Computed values

Crystal & Space group & System & experiment & Functional & Remark & E$_{vac}$ − E$_{F}$ [eV] \\
\hline
palladium (Pd) & - & (001)-cut slab, thickness ≈ 10 Å, Au substituted for the outermost Pd & - & DFT-PBEsol & - & 5.37 \\
Al$_{2}$NiPt & Pmmm, #47 & (110) facet, thickness t = 10.6 Å & - & DFT-PBEsol & - & 4.88 \\
NiAs-type SnPt & P6$_{3}$/mmc, #194 & (10$\bar{1}$0) facet, thickness t = 3.6 Å & - & DFT-PBEsol & - & 4.48 \\
barium disilicide (BaSi$_{2}$) & P6/mmm, #191 & (11$\bar{2}$0) facet, thickness t = 10.3 Å & - & PBE+D3 & - & 3.13 \\
NaCl-type tin arsenide & - & (001) facet, thickness t = 8.6 Å & - & DFT-PBEsol & - & 4.26 \\
ZnMn & Pm$\bar{3}$m, #221 & (110) facet, thickness t = 17.0 Å & - & DFT-PBE & not the ground state & 4.61 \\
orthorhombic NiGe & Pnma & (001) surface, 11.5 Å film & - & BLYP & - & 3.94 \\
molybdenum ditelluride (MoTe$_{2}$) & - & substitutional bismuth impurity at the molybdenum site in a sheet, Bi doping level: 25% & - & DFT (LDA) & doubtful & 4.80 \\
Fe$_{2}$AsPTe$_{6}$ & - & 2D form & - & DFT-PBE & doubtful & 4.70 \\
Ni2SiGe & Pmc21 & (010) surface, 5.7 Å film & - & DFT-PBE & - & 4.38 \\
orthorhombic cobalt monophosphide & - & (001) facet, thickness t = 13.7 Å & - & DFT-PBEsol & - & 5.08 \\
Rb$_{2}$SbCl$_{6}$ & Fm$\bar{3}$m, #225 & (111) facet, thickness t = 17.5 Å & - & DFT-PBEsol & - & 5.26 \\
NiPtGeSi & Pmm2, #25 & (110) facet, thickness t = 9.5 Å & - & DFT-PBE & - & 4.79 \\
CuTi & - & (11$\bar{2}$0)-cut slab, thickness ≈ 8 Å, Nb substituted for the outermost Ti & - & DFT-PBE & - & 3.72 \\
WMo2 & Fmmm & (001) surface, 19.9 Å film & - & DFT-PBE & - & 4.55 \\
Nb$_{3}$AsP$_{2}$ & Imm2, #44 & (010) facet, thickness t = 5.1 Å & - & AM05 & - & 4.19 \\
Al$_{5}$Cu & Cmmm, #65 & (100) facet, thickness t = 7.9 Å & - & DFT-PBE & - & 4.39 \\
Ni2Cu3 & - & (001) film, about 12 Å thick ({110} on the underlying cubic axes), with Rh for the outermost Cu & - & vdW-DF-C09 & - & 4.97 \\
TiTaO4 & I41md & (110) surface, 4.7 Å film & - & DFT-PBEsol & - & 4.30 \\
GeBi2S2Te2 & R-3m & (10-11) surface, 3.5 Å film & - & DFT-PBE & - & 4.34 \\
Al$_{2}$NbTi$_{3}$C$_{2}$ & P3m1, #156 & (11$\bar{2}$0) facet, thickness t = 7.7 Å & - & DFT-PBE & - & 3.30 \\
Ba4HgCdSn2 & R-3m & (10-10) surface, 8.7 Å film & - & HSE06+D3(BJ)-ATM & - & 2.71 \\
C49 titanium disilicide & - & (001) facet, thickness t = 8.9 Å & TiSi2 (Fddd): work function 4.1 eV & DFT-PBE & - & 4.57 \\
rocksalt niobium carbide & Fm$\bar{3}$m, #225 & (001) facet, thickness t = 11.1 Å & NbC (Fm-3m): work function 4.02 eV (298 K) & DFT-r2SCAN & - & 3.62 \\